| formula | space group | system | theory | remark | result |
|---|---|---|---|---|---|
| ScCuSe₂ | P3m1 | - | vdW-DF2 | - | average volume per atom 23.3 Å³ per atom |
| InGaSSe | Pmn21 | (100) surface, 7.8 Å film | HSE | - | computed band gap Eg 1.57 eV |
| NaLi7 | Im-3m | - | PET-OMat-S (machine-learned potential) | - | GH 4.15 GPa; E_Hill 11.17 GPa; c11 13.39 GPa; c12 11.60 GPa; c44 9.93 GPa; ω_max(Γ) of the simulation cell 299.6 cm^-1 |
| AuAl | I4/mcm | (100) surface, 13.1 Å film | GGA-PBEsol | - | E_surf 0.69 J/m2 |
| L12 TiIr₃ | Pm-3m | titanium-site tantalum, 1 in 8 | r²SCAN | - | substitutional energy 0.07 eV |
| SrCuAs | - | (11-20) film, about 8 Å thick (on the ordered crystal's own axes), with P for the outermost As | TM | - | ionisation energy 3.12 eV |
| IrZn₈ | - | film with its surfaces parallel to the (100) planes, about 8 Å thick ({110} on the underlying cubic axes) | GGA-PBEsol | - | computed band gap Eg 0.00 eV |
| LaZn₂GaGe | Imm2 | - | OFR2 | doubtful: it includes the strain energy of another functional's geometry | ΔEf -0.52 eV atom⁻¹ |
| Rb2MgCdF6 | Fm-3m | neutral Rb vacancy, 30-atom cell | DD-RSH-CAM | - | total magnetic moment per cell 1 μB |
| TiTa2 | I4/mmm | (110) surface, 13.9 Å film | vdW-DF-C09 | - | density of states within about 0.2 eV of the Fermi energy 1.560 states/eV per atom |
| TiTaCu | P4/nmm | neutral missing titanium atom, 24-atom cell, from the pure elements | HSE | doubtful: it includes the strain energy of another functional's geometry | formation energy 3.03 eV |
| Pd₂Pt₆Si | Immm | - | PET-MAD-S 1.6 (machine-learned potential) | - | average volume per atom 14.9 Å³ per atom |
| AgInSeTe | R3m | (11-20) surface, 4.4 Å film | BEEF-vdW | - | ionisation energy 5.88 eV |
| La₂AsSe | P4/mmm | - | HSE | doubtful: it includes the strain energy of another functional's geometry | ΔEf -2.06 eV atom⁻¹ |
| SrCd₆ZnAg₃ | Amm2 | - | PET-OMat-S (machine-learned potential) | - | B0 50 GPa |
| ScHfZrAl₃ | Imm2 | - | GGA-PBEsol | - | ΔEf -0.42 eV atom⁻¹ |